Simulation summary

Compound; Space group; Case; Theory; Remark; Result
TlCuZrSeS₂; Cmcm; -; DFT-r2SCAN; -; "hole effective mass along [100] 0.27 m₀; c-axis hole effective mass 0.68 m₀; hole effective mass along b 28 m₀"
Sr₂FeGeO₆; Fm3̄m; -; r2SCAN+U; -; formation enthalpy -2.36 eV/atom
magnesium rhodium selenide MgRh₂Se₄; Fd3̄m; -; DFT-r2SCAN; -; compression modulus 88 GPa
Ti₈C₄N; R3̄m; -; DFT-r2SCAN; -; "stiffness matrix element C11 391 GPa; stiffness matrix element C12 98.6 GPa; stiffness matrix element C13 87.6 GPa; stiffness matrix element C33 332 GPa; stiffness matrix element C44 96.3 GPa; stiffness matrix element C14 19.7 GPa"
intermetallic YHfCu₂Ga₂; P6̄m2; -; DFT-r2SCAN; -; "reflectance (λ = 450 nm) 41 %; reflectance (λ = 550 nm) 45 %; reflectance (λ = 633 nm) 50 %; reflectance (λ = 650 nm) 51 %"
CsNpSbO₆; Imma; 121Sb Mössbauer spectrum; DFT-r2SCAN; -; "Sb isomer shift relative to InSb 8.33 mm/s; signed quadrupole coupling constant (QCC) of Sb 2.51 mm/s; electric field gradient (EFG) Vzz at antimony nuclei -5.72 ×10²¹ V/m²; quadrupole asymmetry parameter for antimony 0.07"
intermetallic EuPd₂Cu₃; P6/mmm; -; DFT-r2SCAN; -; "Cu 3d orbital occupancy per atom 9.8; barycentre of the filled part of the Cu 3d band referenced to the Fermi energy -2.67 eV"
NbVMo; Imma; -; DFT-r2SCAN; -; "real part ε1 of the complex permittivity for 633 nm light 6.7; imaginary part of the relative permittivity at 633 nm 40"
Y₂PI₂; P3̄m1; -; r2SCAN+rVV10; -; "absorption cross section per unit volume of a small sphere in water from 400 to 700 nm 9.8 μm²/μm³; absorption cross section per unit volume of a small sphere in water from 700 to 1350 nm 18 μm²/μm³"
double perovskite Ba2CdWO6; Fm-3m; -; DFT-r2SCAN; -; "Ba 5p orbital occupancy per atom 5.9; normalized first moment of the occupied Ba 5p projected density of states about the VBM -10.79 eV; Cd 4d orbital occupancy per atom 9.9; normalized first moment of the occupied Cd 4d projected density of states about the VBM -6.23 eV; W 5d orbital occupancy per atom 3.1; normalized first moment of the occupied W 5d projected density of states about the VBM -3.95 eV"
holmium yttrium chromium oxide HoYCr₂O₈; F222; -; r2SCAN+U; 4f levels left out; computed bandgap energy 0.38 eV
ordered W₀.₅Mo₀.₅Cr; Fm3̄m; -; DFT-r2SCAN; -; "magnetisation μ0M 0.061 T; spin polarization P at the Fermi energy -20 %"
V2Ni9Ga; P4/mmm; -; DFT-r2SCAN; -; volume per atom 10.9 Å^3/atom
Rb₂Cu(CO₃)₂; C2/m; -; r2SCAN+U; -; "average Bader volume per Rb atom 26.0 Å^3; average Bader volume per Cu atom 13.4 Å^3; average Bader volume per C atom 3.1 Å^3; average Bader volume per O atom 15.8 Å^3"
cesium magnesium scandium telluride CsMgScTe₃; Cmcm; -; r2SCAN+rVV10; -; "Mg NQCC (absolute value) 3.24 MHz; highest pure quadrupole resonance frequency of magnesium 0.956 MHz; electric field gradient (EFG) Vzz at scandium nuclei 1.90 ×10²¹ V/m²; quadrupole asymmetry parameter for scandium 0.05; Sc NQCC (absolute value) 10.1 MHz; highest pure quadrupole resonance frequency of scandium 2.17 MHz"
TiSnTe3; Pnma; -; r2SCAN+rVV10; -; formation enthalpy -0.57 eV/atom
Na3PdAs3; C2/m; -; DFT-HSE06; -; computed bandgap energy 0.00 eV
lanthanum nickel silicide LaNi₂Si; Cmcm; -; DFT-r2SCAN; -; ρλ product along the least favorable axis 20.2 ×10⁻¹⁶ Ω m²
iron platinum indium oxide FePtInO₆; P4₂nm; -; DFT-HSE06; -; "maximum magnitude of the atomic-sphere moment μ(Fe) 3.98 μ_B; maximum magnitude of the atomic-sphere moment μ(Pt) 0.60 μ_B; maximum magnitude of the atomic-sphere moment μ(O) 0.20 μ_B"
zinc indium antimonide Zn₃InSb₃; R3̄; -; r2SCAN+rVV10; -; formation enthalpy 0.00 eV/atom
bismuth aluminum ruthenium oxide BiAlRuO₆; P4₂nm; -; DFT-r2SCAN; -; "hole effective mass mh* in the (001) plane 7.2 m₀; c-axis hole effective mass 0.57 m₀"
Y2Pd2In; P4/mbm; -; DFT-r2SCAN; -; "ε2 at 3 eV excluding the intraband (Drude) term 11; ε2 at 5 eV excluding the intraband (Drude) term 5.3"
YSb₃S₆; P2₁/m; -; r2SCAN+rVV10; -; "mean Bader charge on yttrium atoms 2.02 e; mean Bader charge on antimony atoms 1.27 e; mean Bader charge on sulfur atoms -0.97 e"
intermetallic Sc₂Ni₃Zn; P6₃/mmc; -; DFT-r2SCAN; -; "quadrupole asymmetry parameter for zinc 0.00; Zn NQCC (absolute value) 13.1 MHz; highest pure quadrupole resonance frequency of zinc 3.94 MHz"